DFT results

Calculations on a two-dimensional (2D) nanosheet of SnSe with HSE06 hybrid DFT yield a calculated VBM–CBM gap of 1.5 eV. With DFT (PBE), we obtain for orthorhombic TiSi (Cmmm) (+4.5% (001) biaxial strain, out-of-plane dimension fixed) a near-Fermi-level density of states (DOS, window half-width ≈ 0.2 eV) of 0.664 states/eV per atom, an E_strained − E_unstrained of 45.76 meV per atom and a half-trace of the in-plane stress tensor (compression negative) of 10.21 GPa. With WC, we obtain for monoclinic ScAl₃O₆ (Cm) (ε_biax = +3.6% in the (100) plane) an E_strained − E_unstrained of 22.48 meV per atom and a half-trace of the in-plane stress tensor (compression negative) of 9.473 GPa. With DFT-LDA, we obtain for monoclinic PbSi₂S (Cm) a formation enthalpy of 0.0 eV atom⁻¹. With BLYP, we obtain for monoclinic MnZnPI (Cm) (ε_biax = +1.5% in the (010) plane) a near-Fermi-level density of states (DOS, window half-width ≈ 0.4 eV) of 0.212 states/eV per atom and a max. atomic spin moment ms of 4.242 μ_B. With DFT (PBE), we obtain for orthorhombic FeNi₂Pt (Pmmm) a magnetic moment of 1.1 Bohr magnetons per atom. With Tersoff (force field), we obtain for orthorhombic Ge₃Si (Pmn2₁) (+1.5% [001] uniaxial strain) an average volume per atom of 22 Å³ per atom. Calculations on α-Li₃N (ε_biax = +1% in the (0001) plane) with PET-OMAD-S+D3(BJ) (machine-learned potential) (remark: without LO-TO splitting) yield a top zone-centre optical mode of 765 1/cm. With GW (G0W0 from PBE), we obtain for rhombohedral LiCoOSe (R3m) a calculated Eg (direct) of 1.114 eV. With DFT (PBEsol), we obtain for orthorhombic Ag₃Cu₂NiSb₂ (Amm2) a near-Fermi-level density of states (DOS, window half-width ≈ 0.2 eV) of 0.358 states/eV per atom. With PET-OMat-S (machine-learned potential), we obtain for hexagonal MoWCo₆ (P6̄m2) a frequency of the lowest Γ-point optical mode (negative values denote imaginary frequencies) of 119.6 1/cm. Calculations on monoclinic Al₂NbSbO₈ (Cm) with MACE-MPA-0 (machine-learned potential) yield an average volume per atom of 12 Å³ per atom.